First-principles data

Task: estimate the rev-vdW-DF2 result for Ba₂N₂F (space group C2/c) (+2% biaxial strain in the (001) plane, other dimensions held).
Answer: density of states within about 0.2 eV of the Fermi level 0.401 states/eV per atom

Q: What does r2SCAN give for Al₂NiCo₅ (space group I4/mmm)?
A: The density is 7.469 g/cm³, the mean distance to the nearest neighbour is 2.480 Å, the lattice constant a is 4.960 Å, the lattice constant c is 7.363 Å, the mean distance from Ni to its 12 nearest neighbours is 2.521 Å and the mean distance from Co to its 12 nearest neighbours is 2.521 Å.

Q: What does HSE06 give for ordered Nb₀.₄Ta₀.₆ (space group C2/m)?
A: The calculated band gap is 0.00 eV.

Task: estimate the SOGGA result for PbMn₄Ca₂Ge₃ (space group Amm2).
Answer: density of states within about 0.2 eV of the Fermi level 0.461 states/eV per atom, spin polarisation near the Fermi level -2.94 % and largest spin moment on one atom 2.197 μB

Task: estimate the r2SCAN result for TaTi₃C (space group Pm3̄m).
Answer: lowest optical phonon at the zone centre (negative if imaginary) 151.1 cm⁻¹

Q: What does PBEsol+DMFT give for Ni₂PdRu (space group P4/mmm) (on the lattice of MnPdNi2)?
A: The calculated band gap is 0.00 eV.

Task: estimate the optB88-vdW result for SrPbBa₂O₄ (space group Cmmm).
Answer: electron effective mass 0.57 electron masses

Q: What does r2SCAN give for HgSiS (space group Pmn2₁)?
A: The lowest optical phonon at the zone centre (negative if imaginary) is 24.38 cm⁻¹.